Calculated properties

[r²SCAN+rVV10] bare Si(100), with buckled dimers (p(2×2)), surface Si atom (bonded to 3 Si, and to O of the adsorbate; 0.3 Å below the adsorbate-free surface's top heavy atom) beside intact adsorbed AlMe2(OiPr), coverage 0.85 per nm² (remark: at best metastable, as a reacted form is lower): shortest Si–Si bond = 2.37 Å, longest Si–Si bond = 2.41 Å, substrate–adsorbate bond distance d(Si–O) = 1.75 Å